DFT results

## clean (100) surface of TiN, bis(cyclopentadienyl)nickel adsorbed on a full inhibitor layer of butanethiol (bound by BuSH → C4H9S* + ½ H2; 5.6 per nm²), less one molecule per cell,, slab cell with a surface area of 1.78 nm²
r2SCAN+rVV10 results
remark: not checked against measurements; the reference layer relaxed to a lower form
molecular adsorption energy (negative if bound): -0.49 eV

## hydroxylated m-HfO$_{2}$($\bar{1}$11) (2.3 terminal OH/nm², 2.3 bridging OH/nm²), tricarbonyl(trimethylenemethane)ruthenium adsorbed on a full inhibitor layer of (dimethylamino)trimethylsilane (bound by SiMe3(NMe2) + H* → SiC3H9* + C2H7N; 3.1 per nm²), slab cell with a surface area of 1.31 nm²
optB88-vdW//r2SCAN+rVV10 results
remark: not checked against measurements
molecular adsorption energy (negative if bound): -0.55 eV

## bare Ru(0001) surface, H2 adsorbed on a full inhibitor layer of 1-hexyne (bound by BuCCH → C6H9* + ½ H2; 6.3 per nm²), slab cell with a surface area of 1.57 nm²
optB88-vdW//r2SCAN+rVV10 results
remark: r2SCAN+rVV10 missed its lab check on layers' densities and losses
molecular adsorption energy (negative if bound): -0.07 eV

## amorphous Al$_{2}$O$_{3}$ surface bearing 7.2 OH groups per nm², H2 adsorbed on a full inhibitor layer of butyl(dimethylamino)dimethylsilane (bound by SiMe2(nBu)(NMe2) + H* → SiC6H15* + C2H7N; 2.7 per nm²), slab cell with a surface area of 1.11 nm²
ωB97M-V//r2SCAN+rVV10 results
remark: r2SCAN+rVV10 missed its lab check on layers' densities and losses; one patch of a glass that a learned potential made; the slab has a lower form
molecular adsorption energy (negative if bound): -0.14 eV

## a-SiO$_{2}$ (4.1 OH/nm²) bearing O-Co(C$_{5}$H$_{5}$)* formed by O-H* + Cp2Co → O-Co(C$_{5}$H$_{5}$)* + CpH, H2 adsorbed, slab cell with a surface area of 1.45 nm²
HSE06-D3(BJ)//r2SCAN+rVV10 results
remark: not checked against measurements; one patch of a glass that a learned potential made; the precursor's own reaction is doubtful; the slab has a lower form
molecular adsorption energy (negative if bound): 0.00 eV

## bare W(110), tris(methylcyclopentadienyl)yttrium adsorbed on a full inhibitor layer of (dimethylamino)trimethylsilane (bound by SiMe3(NMe2) → SiC5H14N* + ½ H2; 2.0 per nm²), 1.48 nm² cell
rev-vdW-DF2//r2SCAN+rVV10 results
remark: not checked against measurements
molecular adsorption energy (negative if bound): -0.67 eV

## bare Mo(110), MoO2Cl2 adsorbed on a full inhibitor layer of butyltrihydroxysilane (bound by Si(nBu)(OH)3 → SiC4H11O3* + ½ H2; 5.2 per nm²), 1.54 nm² cell
r2SCAN+rVV10 results
remark: not checked against measurements; includes a rearrangement of the surface; the adsorbed precursor is ionized, so this holds only at about one per cell; the reference layer relaxed to a lower form
molecular adsorption energy (negative if bound): -0.89 eV

## bare Cu(111), HfCl4 adsorbed on a full inhibitor layer of isopropanol (bound by iPrOH → C3H7O* + ½ H2; 3.4 per nm²), 1.48 nm² cell
r2SCAN+rVV10 results
remark: not checked against measurements; the adsorbed precursor has a lower state, perhaps behind a barrier
molecular adsorption energy (negative if bound): -0.45 eV

## amorphous WO3 with 4.1 OH per nm² (a model of tungsten's native oxide), carrying the product of Mo(C6H6)2 → Mo(C6H6)* + C6H6, H2 adsorbed, slab cell with a surface area of 1.46 nm²
optB88-vdW//r2SCAN+rVV10 results
remark: not checked against measurements; one patch of a glass that a learned potential made; the precursor's own reaction is doubtful
molecular adsorption energy (negative if bound): -0.13 eV

## Cu2O(100) with 5.6 bridging OH per nm² (a model of copper's native oxide), carrying the product of O-H* + Ru(EtCp)(dmpd) → O-Ru(EtCp)* + Hdmpd, H2 adsorbed, slab cell with a surface area of 1.43 nm²
optB88-vdW//r2SCAN+rVV10 results
remark: not checked against measurements; the precursor's own reaction is doubtful
molecular adsorption energy (negative if bound): -0.11 eV

## a-Si$_{3}$N$_{4}$ surface bearing 4.3 NH$_{2}$ groups and 4.3 NH groups per nm², tris(methylcyclopentadienyl)yttrium adsorbed, slab cell with a surface area of 1.16 nm²
HSE06-D3(BJ)//r2SCAN+rVV10 results
remark: not checked against measurements; one patch of a glass that a learned potential made; the reference surface relaxed to a lower form; the slab has a lower form
molecular adsorption energy (negative if bound): -1.60 eV